We ran LAK with a full core hole on r²SCAN geometries on an O atom (neighbours Zn at 2.01 Å (which has 4 O), Zn at 2.01 Å (4 O), In at 2.15 Å (6 O), In at 2.24 Å (6 O); 2.38 Å from the defect) at an O vacancy (charge +2; the missing O was bonded to 2 In and 1 Zn; nearest metals In at 2.0 Å, In at 2.1 Å, Zn at 2.3 Å, Ga at 3.1 Å and Zn at 3.2 Å) in InGaZnO₄ (amorphous, low density, 5.24 g/cm³) (1 eV broadening, energies calibrated against the measured ZnO peak) (remark: such values missed their lab check; a learned potential made the glass; includes a lasting rearrangement of the glass) and found that its oxygen K-edge XAS onset (0.25 Mb cross-section threshold) is 531.76 eV, its normalized first moment of the O K-edge XAS spectrum over 528–548 eV is 538.17 eV, its position of the 1st of 2 absorption peaks at the O K edge is 533.6 eV and its O K-edge photoabsorption peak location (no. 2 of 2) is 537.4 eV.